Simulation summary

## InGaZnO$_{4}$ (amorphous, quench rate = 3 K/ps), In atom (with a share of the trapped electrons; neighbours O at 2.10, 2.21, 2.22 and 2.24 Å; nearest metal In at 2.80 Å; 4.08 Å from the defect) at interstitial H (charge -1; as a hydroxyl; nearest metals Ga at 2.4 Å, Ga at 2.5 Å, Zn at 2.5 Å, Ga at 2.6 Å and In at 2.7 Å)
LAK ΔSCF on r²SCAN geometries results
remark: not checked against measurements; a learned potential made the glass; metals trap two of the electrons, and in HSE06 such forms are almost never as stable as charge +1; includes a lasting rearrangement of the glass; without the cell's charged background, about 0.2 eV higher per unit of positive charge
In 3d binding energy relative to the average for indium in the defect-free film: -0.16 eV

## α-quartz silica, complex of an arsenic-for-silicon substitution and an arsenic-for-silicon substitution (As$_\text{Si}$–As$_\text{Si}$), charge +1, spin 1/2, about C1 symmetry, nucleus: O with 1 Si at 1.65 Å and 1 As at 1.78 Å, 1.78 Å from the atom with the most spin
DD-PBE0 on HSE06 geometries results
remark: this charge is never the stable one
¹⁷O Fermi contact term: -68.2 MHz
¹⁷O dipolar hyperfine coupling T (A∥ = a$_{iso}$ + 2T): -42.1 MHz
C$_{Q}$(¹⁷O): -6.73 MHz
∫(ρ↑ − ρ↓) dV over the atom's Voronoi cell: 0.228 electrons